Calculated properties

trigonal KZn2TlSb2 in P-3m1, trigonal | r²SCAN+rVV10 | calculated spin-orbit-corrected direct band-gap energy 0.84 eV
orthorhombic ordered Sn0.5Ge0.5S in Pmc21, orthorhombic | r²SCAN+rVV10 | calculated spin-orbit-corrected direct band-gap energy 1.42 eV
cubic RbBaHgBi in F-43m, cubic | r²SCAN+rVV10 | calculated spin-orbit-corrected direct band-gap energy 0.66 eV
monoclinic Li2U4W4O25 in C2/c, monoclinic | r2SCAN meta-GGA | calculated spin-orbit-corrected direct band-gap energy 2.05 eV
monoclinic ZrSn2F8 in C2/m, monoclinic | r²SCAN+rVV10 | calculated spin-orbit-corrected direct band-gap energy 4.33 eV
triclinic TlHg2InBr8 in P-1, triclinic | r²SCAN+rVV10 | calculated spin-orbit-corrected direct band-gap energy 2.43 eV
CsNaIn2I4 in P2/m | r²SCAN+rVV10 | calculated spin-orbit-corrected direct band-gap energy 2.08 eV
hexagonal TlV3O6(SeO3)2 in P63, hexagonal | r²SCAN+rVV10 | calculated spin-orbit-corrected direct band-gap energy 2.88 eV